According to r2SCAN on HSE06 geometries, Mo on Ge's site in diamond-cubic Ge in Fd-3m (at the measured lattice, charge 0, spin 1, about Td symmetry, nucleus: Ge with 3 Ge at 2.45 Å and 1 Mo at 2.49 Å, 2.49 Å from the atom with the most spin, mean of 4 alike) (remark: the isotropic part lacks core polarization) has an a_iso(⁷³Ge) of 14.1 MHz and a b(⁷³Ge) (hyperfine tensor with A∥ = a + 2b) of 0.89 MHz.

According to r2SCAN on HSE06 geometries, interstitial Cr in zinc-blende SiGe in F-43m (an ordered alloy, charge +1, spin 5/2, about Td symmetry, nucleus: Ge with 4 Si at 2.39 to 2.40 Å, 4.9 Å from the atom with the most spin, mean of 4 alike) (remark: the isotropic part lacks core polarization) has an a_iso(⁷³Ge) of -2.25 MHz and a b(⁷³Ge) (hyperfine tensor with A∥ = a + 2b) of -0.10 MHz.

At the DFT-HSE06 level, As on Ge's site in rutile GeO2 in P42/mnm (charge 0, spin 1/2, about D2h symmetry, nucleus: Ge with 6 O at 1.86 to 1.91 Å, 3.45 Å from the atom with the most spin, mean of 4 alike) (remark: this charge is never the stable one; the isotropic part lacks core polarization) shows an a_iso(⁷³Ge) of -16.7 MHz and a b(⁷³Ge) (hyperfine tensor with A∥ = a + 2b) of -0.26 MHz.

According to r2SCAN on HSE06 geometries, Ge on Al's site next to Mg on Al's site in alpha-Al2O3 in R-3c (charge +1, spin 1/2, about C1 symmetry, nucleus: Ge with 6 O at 1.86 to 1.95 Å, part of the defect, 4.0 Å from the atom with the most spin) (remark: HSE06, which gave the structure, may spread the hole too far; the isotropic part lacks core polarization) has an a_iso(⁷³Ge) of 0.05 MHz and a b(⁷³Ge) (hyperfine tensor with A∥ = a + 2b) of -0.03 MHz.

According to DFT-HSE06, a Ge substitutional on Mg in periclase (magnesium oxide) (charge +1, spin 1/2, about Oh symmetry, nucleus: Ge with 6 O at 2.07 to 2.11 Å, part of the defect and with the most spin) (remark: this charge is never the stable one; the isotropic part lacks core polarization) has an a_iso(⁷³Ge) of -1511 MHz and a b(⁷³Ge) (hyperfine tensor with A∥ = a + 2b) of 0.00 MHz.

At the DFT-HSE06 level, interstitial Na next to a Ge substitutional on Si in alpha-quartz silica in P3221, #154 (charge 0, spin 1/2, about C1 symmetry, nucleus: Ge with 4 O at 1.82 to 1.91 Å, part of the defect and with the most spin) (remark: this charge is never the stable one; the isotropic part lacks core polarization) shows an a_iso(⁷³Ge) of -771 MHz and a b(⁷³Ge) (hyperfine tensor with A∥ = a + 2b) of -14.2 MHz.

At the DFT-HSE06 level, Ge on a lattice site next to B on a lattice site in diamond (carbon) (charge 0, spin 1/2, about C3v symmetry, nucleus: Ge with 3 C at 1.78 Å and 1 B at 1.86 Å, part of the defect, 1.86 Å from the atom with the most spin) (remark: the isotropic part lacks core polarization) shows an a_iso(⁷³Ge) of -55.1 MHz and a b(⁷³Ge) (hyperfine tensor with A∥ = a + 2b) of -23.7 MHz.

At the r2SCAN on HSE06 geometries level, a Ge substitutional on Hf in zircon-type hafnium silicate (charge +1, spin 1/2, about C1 symmetry, nucleus: Ge with 6 O at 1.89 to 2.01 Å, part of the defect, 2.91 Å from the atom with the most spin) (remark: the isotropic part lacks core polarization) shows an a_iso(⁷³Ge) of -0.49 MHz and a b(⁷³Ge) (hyperfine tensor with A∥ = a + 2b) of 0.04 MHz.

According to DD-PBE0 on HSE06 geometries, a Hf substitutional on Y next to a Ge substitutional on Y in cubic yttrium oxide (charge -1, spin 1/2, on the Y site with 6 O at a mean 2.28 Å and the Y site with 6 O at a mean 2.28 Å, about C1 symmetry, nucleus: Ge with 2 O at 1.91 to 1.95 Å, part of the defect and with the most spin) (remark: the isotropic part lacks core polarization) has an a_iso(⁷³Ge) of -51.8 MHz and a b(⁷³Ge) (hyperfine tensor with A∥ = a + 2b) of -29.2 MHz.

According to DFT-HSE06, a La substitutional on Zr next to a Ge substitutional on Zr in baddeleyite (zirconia) (charge 0, spin 1/2, about C1 symmetry, nucleus: Ge with 6 O at 1.87 to 2.03 Å, part of the defect, 2.92 Å from the atom with the most spin) (remark: a lower, rearranged state exists; the isotropic part lacks core polarization) has an a_iso(⁷³Ge) of 5.09 MHz and a b(⁷³Ge) (hyperfine tensor with A∥ = a + 2b) of 0.18 MHz.